First-principles data

the RPA on the rivals' mixture (on r2SCAN's orbitals) predicts that Sc4AsS3 (#139) has a RPA energy with respect to decomposition products of 11 meV atom⁻¹.

the RPA on the rivals' mixture (on r2SCAN's orbitals) gives CsPbLaF6 (P3) a RPA energy with respect to decomposition products of 19 meV atom⁻¹.

the RPA on the rivals' mixture (on r2SCAN's orbitals) predicts that Bi2Sc3Se (#71) has a RPA energy with respect to decomposition products of 54 meV atom⁻¹.

the RPA on the rivals' mixture (on r2SCAN's orbitals) predicts that PtZnO3 (#148) has a RPA energy with respect to decomposition products of 39 meV atom⁻¹.

the RPA on the rivals' mixture (on r2SCAN's orbitals) predicts that Sn2Ta (#70) has a RPA energy with respect to decomposition products of -89 meV atom⁻¹.

the RPA on the rivals' mixture (on r2SCAN's orbitals) predicts that Ga2GeS (I-42d) has a RPA energy with respect to decomposition products of 14 meV atom⁻¹.